When ordered Mg₀.₅Zn₀.₅Sc in Fm3̄m is calculated with hybrid DFT (HSE06), the density of states within about 0.2 eV of the Fermi level is 0.700 states/eV per atom, the mean Fermi velocity is 3.413 10⁵ m/s, the shear modulus (Hill average) is 39.96 GPa, the Young's modulus (Hill average) is 98.82 GPa, the elastic constant C11 is 87.67 GPa and the elastic constant C12 is 49.95 GPa.
We ran DFT (r2SCAN) on NiCu2Sn in Amm2 and found that its density of states within about 0.2 eV of the Fermi level is 0.417 states/eV per atom.
We ran hybrid DFT (HSE06) on ordered MoOI₀.₅Br₁.₅ in P1 (remark: doubtful) and found that its density of states within about 0.2 eV of the Fermi level is 0.192 states/eV per atom and its largest spin moment on one atom is 0.888 μB.
When Ta₂GaC MAX phase (-2.4% (0001) biaxial strain) is calculated with DFT (PBEsol), the density of states within about 0.2 eV of the Fermi level is 0.354 states/eV per atom, the energy relative to the unstrained cell is 16.76 meV/atom and the mean in-plane stress, positive in tension is -8.468 GPa.
We ran DFT (r2SCAN) on W5Ru3 in Cmmm and found that its density of states within about 0.2 eV of the Fermi level is 0.543 states/eV per atom.
When Y₂Pt₂In in Immm is calculated with DFT (r2SCAN), the density of states within about 0.2 eV of the Fermi level is 0.522 states/eV per atom, the Drude plasma energy (mean over directions) is 4.172 eV and the resistivity times mean free path, ρλ (mean over directions) is 16.39 10⁻¹⁶ Ω m².
When RuRh₂Al₃ in P4/mmm is calculated with DFT (r2SCAN), the density of states within about 0.2 eV of the Fermi level is 0.252 states/eV per atom, the Drude plasma energy (mean over directions) is 4.967 eV, the Drude plasma energy (in the basal plane) is 5.107 eV, the Drude plasma energy (along c) is 4.673 eV, the resistivity times mean free path, ρλ (mean over directions) is 15.52 10⁻¹⁶ Ω m² and the resistivity times mean free path, ρλ (in the basal plane) is 14.13 10⁻¹⁶ Ω m².
When CuTe₂S in Cm (lattice parameters set to AgTe₂S values) is calculated with hybrid DFT (HSE06), the density of states within about 0.2 eV of the Fermi level is 0.268 states/eV per atom and the mean Fermi velocity is 5.574 10⁵ m/s.